## 4H-carborundum, nitrogen–sulfur defect pair (N$_\text{C}$–S$_\text{C}$), 4H polytype, charge 0, spin 1/2, on the hexagonal site of C and the quasi-cubic site of C, about Cs symmetry, nucleus: C with 4 Si at 1.89 to 1.90 Å, 3.56 Å from the atom with the most spin
PBEsol on HSE06 geometries results
remark: probably depends on the cell's size
isotropic HFCC for ¹³C: 35.4 MHz
dipolar part of the ¹³C hyperfine interaction, (A∥ − A$_{iso}$)/2: 0.08 MHz
local spin population from Voronoi analysis: 0.007 electrons

## cubic diamond (carbon), substitutional nickel, charge -2, spin 1, about C3v symmetry, nucleus: C with 3 C at 1.48 Å and 1 Ni at 1.77 Å, 1.77 Å from the atom with the most spin
DD-PBE0 on HSE06 geometries results
isotropic HFCC for ¹³C: -5.95 MHz
dipolar part of the ¹³C hyperfine interaction, (A∥ − A$_{iso}$)/2: 0.86 MHz
local spin population from Voronoi analysis: 0.014 electrons